DFT results

compound; system; method; mean length of the stretching bonds [Å]
α-cristobalite SiO2(101) with 4.9 single silanols per nm²; band of the antisymmetric C-H stretch of CH3 bonded to Si (6 modes per cell) at the reacting site before the step O-SiMe3* + Sn(NMe2)4 → O-Sn(NMe2)3* + SiMe3(NMe2) (earlier: SiMe3(NMe2) binds at O-H and loses NMe2 as HNMe2), 1.6 nm² cell; rev-vdW-DF2; 1.103